DFT results

Ca2Pd6BiSb (C2/m, No. 12) was studied in r²SCAN, where its real part of the dielectric function at 633 nm equals -7.1 and its ε2 at 633 nm equals 17.
Within r²SCAN, Pr3Pt2 (R-3, No. 148) is found to have a R(450 nm) of 44 %, a R(550 nm) of 55 %, a R(633 nm) of 61 % and a R(650 nm) of 61 %.
Within HSE06, Fr2AgCl5 (I4mm, No. 107) is found to have a calculated Eg of 1.02 eV.
MgNi6Sn6 (P6/mmm, No. 191) was studied in r²SCAN, where its unscreened free-electron (Drude) plasma energy equals 3.74 eV, its lowest principal unscreened plasma frequency equals 3.11 eV, its energy of the lowest-lying plasmon equals 15.44 eV, its absorptance averaged over the solar spectrum in the opaque limit equals 43 %, its daylight transmission at 10 nm thickness equals 26 % and its energy width ΔE of the hyperbolic window equals 0.00 eV.
LiMnNpO6 (P4_2nm, No. 102) was studied in r²SCAN, where its density-of-states mass of conduction electrons equals 34 m0, its conduction-band effective DOS at 300 K equals 5e+21 cm^-3, its energy separation to the next conduction band of the same spin equals 0.00 eV, its hole effective mass mp* equals 3.1 m0, its hole density-of-states effective mass equals 5.3 m0 and its effective density of states in the valence band at 300 K equals 3.1e+20 cm^-3.
Sr4SnS5 (I4, No. 79) was studied in r2SCAN+rVV10, where its EFG Vzz (Sr) equals 1.10 ×10²¹ V/m², its Sr-site field-gradient asymmetry parameter equals 0.39, its absolute value of the nuclear quadrupole coupling constant of strontium equals 8.11 MHz, its highest NQR transition frequency for Sr equals 1.34 MHz, its EFG Vzz (Sn) equals -16.4 ×10²¹ V/m² and its Sn-site field-gradient asymmetry parameter equals 0.00.
Ag7S5 (C2/m, No. 12) was studied in r²SCAN, where its minimum silver–sulfur bond distance d_min equals 2.49 angstrom.
Within r²SCAN, Cs2UO2(P2O7) (Pmmn) is found to have an E_f of -2.76 eV per atom.
Within r2SCAN+rVV10 shifted to the HSE06 gap, AgAl5Te8 (C2, No. 5) is found to have a long-wavelength index of refraction of 2.74, an electronic part of the relative permittivity (εel) of 7.50, a real refractive index (589 nm) of 3.06, a long-wavelength refractive-index anisotropy of 0.023, a birefringence value (Δn) at λ = 589 nm of 0.093 and an optical absorption edge at 1 μm⁻¹ (direct transitions only) of 2.20 eV.
Ta4Nb3 (R-3m, No. 166) was studied in r²SCAN, where its NN Ta–Ta separation equals 2.84 angstrom, its minimum tantalum–niobium bond distance d_min equals 2.85 angstrom and its NN Nb–Nb separation equals 2.86 angstrom.
In4AsS3 (I4/mmm, No. 139) was studied in r²SCAN, where its average QTAIM charge of In equals 0.99 e, its average QTAIM charge of As equals -0.83 e and its average QTAIM charge of S equals -1.05 e.
Within r²SCAN, YMo2SbO9 (C2/c, No. 15) is found to have a number of electrons in occupied 4d states per Y atom of 1.0, an Y 4d-band center vs. VBM (occupied states) of -3.41 eV, a number of electrons in occupied 4d states per Mo atom of 3.4, a Mo 4d-band center vs. VBM (occupied states) of -4.27 eV, a number of electrons in occupied 5s states per Sb atom of 1.5 and a Sb 5s-band center vs. VBM (occupied states) of -5.59 eV.